Calculated properties

Within vdW-DF-cx, a (10-10)-oriented surface of magnesium scandium copper germanide (Mg3Sc3CuGe2) (P-62m, No. 189) (film thickness 18.1 Å) (remark: doubtful: it includes the strain energy of another functional's geometry) is found to have a surface energy σ of 1.4 J m-2.
A (1 1 0)-oriented surface of Co2NiAl3 intermetallic (P4/mmm, No. 123) (film thickness 8.0 Å) was studied in DFT (PBEsol), where its WF equals 4.9 eV.